r2SCAN+rVV10 run on KH4F5 (C2221) finished: total magnetic moment per atom = 0.00 μB per atom
r²SCAN run on PtSiS (Pca21) finished: volume = 16.3 Å³/atom
r2SCAN+U run on U4K3O12 (P4/nmm) (remark: the magnetic order is undecided) finished: largest atomic magnetic moment = 0.92 Bohr magnetons, J_s = 0.04 T, magnetic energy difference ΔE = E_other − E_FM (lowest-energy other order) = -11 meV per magnetic atom
r²SCAN run on MnCrN2 (I-42d) finished: E_f = -0.61 eV/atom